Computed values

1. InGaZnO4 in the amorphous state, O atom (bonded to 2 Ga and 1 Zn; 2.89 Å from the defect) at an O vacancy holding two H (charge 0; as two H on metals; the missing O was bonded to 1 Ga and 2 Zn; nearest metals Zn at 1.5 Å, Zn at 2.7 Å, Zn at 2.8 Å, Zn at 3.5 Å and Ga at 3.5 Å): r2SCAN meta-GGA (remark: such values missed their lab check; a learned potential made the glass; the structure isn't a minimum in HSE06; includes a lasting rearrangement of the glass) NQCC C_Q for ¹⁷O 4.99 MHz, quadrupole asymmetry parameter η 0.61
2. gas-phase dissociative ionization e⁻ + c-C3H6 → C3H5 (SMILES [CH]1CC1) + H⁺ + 2 e⁻, parent molecule: cyclopropane: ωB97M-V//ωB97X-D3(BJ) 0 K thermochemical threshold energy 18.06 eV
3. Co/TiC(100) (single adatom, bare surface): transition-state theory on r²SCAN+rVV10 (remark: this method missed its lab check on barriers) hopping rate per path in the easiest direction at 25 °C 4.7e+10 s⁻¹, hopping rate per path in the easiest direction at 100 °C 1.2e+11 s⁻¹
4. amorphous In-Ga oxide (In:Ga = 1:2), In atom (bonded to 5 O at 2.04 to 2.19 Å), defect-free, quenched sample 2: HSE06 on r²SCAN geometries (remark: such values missed their lab check, which had only other elements; a learned potential made the glass) ¹¹⁵In nuclear quadrupole coupling constant (C_Q) 340 MHz
5. RuF(CO)2 + F⁺ + 2e⁻ channel in the electron ionization of gas-phase RuF2(CO)2: B2GP-PLYP-D3(BJ)//ωB97X-D3(BJ) (remark: not checked against measurements; a ground state's spin is unsure) 0 K thermochemical threshold energy 20.54 eV
6. the aqueous cleavage of the Si-N bond of Si(NH2)2(OH)-NH2 (a cluster model of silicon nitride) by F⁻, 3 further explicit waters, etchant at 1 mol/L, associative path: PBE0-D3(BJ)/SMD//B3LYP-D4 (remark: this method missed its lab check; the change with temperature is unreliable; ωB97M-V's Si-N barriers are far below those from measured etch rates) log10 of the Eyring rate constant per bond (s⁻¹) at 80 °C and 1 M etchant 2.2
7. Hf3As2 [Pnma], r2SCAN-relaxed structure, b < c < a: r²SCAN+SOC + Boltzmann transport with a constant mean free path (remark: the same calculation in r2SCAN missed its lab check) ordinary Hall effect (OHE) coefficient in a weak a-axis magnetic field at 295 K (negative for electrons) -6.81 ×10⁻¹⁰ m³/C, ordinary Hall coefficient for B ∥ b and ωcτ ≪ 1 at 295 K (RH < 0 for electrons) -26.9 ×10⁻¹⁰ m³/C, initial slope dρ_H/dB of the ordinary Hall resistivity at 295 K for B ∥ c (negative if electron-like) -1.28 ×10⁻¹⁰ m³/C, ordinary Hall coefficient R0 in the weak-field limit at 295 K, averaged over directions (negative for electron-like carriers) -11.7 ×10⁻¹⁰ m³/C
8. cobalt [P63/mmc], point defect O_{i}, ferromagnetic, H2O and H2 partial pressures of 1 bar each, assuming no compound formation: r²SCAN on rescaled RPBE geometries (remark: the same calculation in RPBE missed its lab check on heats of solution; this functional tends to overestimate metals' moments) log₁₀ solubility of O (O/host atomic ratio) at 100 °C -28.6, log₁₀ solubility of O (O/host atomic ratio) at 400 °C -16.8, log₁₀ solubility of O (O/host atomic ratio) at 800 °C -11.2
9. Cl/Si(100)-(2×1) with Cl-Si-Si-Cl dimers, etch step (*Si)2(*SiCl)SiCl + NH3(g) → (*Si)2(*SiCl)Si(NH2) + HCl(g) (NH3 replacing Cl), 1.18 nm² supercell: HSE06-D3(BJ)//r²SCAN+rVV10 with a ωB97M-V cluster correction (remark: not checked against measurements) adsorption energy E_ads before reaction (negative = exothermic) -0.13 eV, ΔE (separated reactants → separated products) 0.38 eV, reaction energy ΔEr (free reactants to adsorbed products, desorption excluded) 0.25 eV, desorption energy E_des of the volatile product 0.13 eV
10. gaseous Mn(CO)2⁻, triplet, anion of: dicarbonylmanganese: PBE0-D3(BJ)//ωB97X-D3(BJ) (remark: the quintet is spin-contaminated, so the true gap may differ much; a ground state's spin is unsure) electronic energy difference E(quintet) − E(triplet) 0.00 eV
11. gaseous InMe(OAc), name: (acetato)(methyl)indium: PBE0-D3(BJ)//ωB97X-D3(BJ) (remark: not checked against measurements) first vertical ionization energy 7.56 eV, adiabatic ionisation potential (AIP) 6.47 eV, vertical first electron affinity 1.21 eV, electron affinity E(optimized neutral) − E(optimized anion) 1.71 eV, VDE of the anion 2.15 eV
12. 4H-silicon carbide [P63mc], point defect Cr_{C}, 4H, C(k) site, q = +1, 3 unpaired electrons, off-center Cr resembling an interstitial-vacancy pair: r2SCAN meta-GGA 4th shortest Cr···Si contact distance among Si atoms adjacent to Cr or to its initial position 3.03 Å, radial force constant for the 4th shortest Cr–Si contact (counting Si atoms neighbouring Cr or its unrelaxed site) -1.6 eV/Å²
13. gas-phase dissociation Si(OH)3(OEt) → Si(OH)3 + OEt: PBE0-D3(BJ)//ωB97X-D3(BJ) (remark: not checked against measurements; a structure keeps a stray imaginary mode) 0 K bond dissociation energy 4.98 eV
14. bare Cu(111) surface, O atom (bonded to 2 O) of intact adsorbed O3, coverage = 1.14/nm2: PBEsol ΔSCF on r²SCAN+rVV10 geometries (remark: not checked against measurements; at best metastable, as a reacted form is lower) core-level O 1s binding-energy shift (relative to O bonded to 2 O in gaseous O3, after adding the adsorbate-free surface's work function) -9.98 eV
15. m-phase ZrO2 (P21/c) containing lutetium at 3.12% and tantalum at 3.12% of all cations, zero stress, one Zr30LuTaO64 special quasirandom structure (SQS): HSE06 on r²SCAN+rVV10 geometries (remark: not checked against measurements) highest occupied level relative to that of the polar Pca2_1 phase, aligned at the anions -0.01 eV, conduction band minimum relative to that of the polar Pca21 phase (aligned at the anions) -0.13 eV
16. acetylacetone (enol) adsorbed on hydroxylated monoclinic HfO2(-111), with 2.3 terminal OH and 2.3 bridging OH per nm², coverage 0.76 per nm², intact: r²SCAN+rVV10 (remark: at best metastable, as a reacted form is lower in r2SCAN+rVV10; a bond of the surface opens) net Bader charge of the adsorbate -0.14 e, adsorption-induced vacuum level shift -0.38 eV